bare Ir(111) slab, surface Ir atom (bonded to 9 Ir, and to Cl and Al of the adsorbate; 0.1 Å above the adsorbate-free surface's top heavy atom) beside intact adsorbed AlMe2Cl, surface coverage 0.98 nm⁻² by r2SCAN ΔSCF on r2SCAN+rVV10 geometries (remark: its lab check passed, but had no case like this; partly dissociated, with a bond stretched by over 18%) -> Ir 4f7/2 core-electron binding energy (CEBE) from E_F on a scale anchored to one measured line 60.58 eV, Ir 4f7/2 CLS relative to the substrate component -0.23 eV, Ir 4f7/2 initial-state shift vs. the substrate line -0.25 eV, core-hole screening contribution to the Ir 4f7/2 BE shift relative to the substrate signal 0.02 eV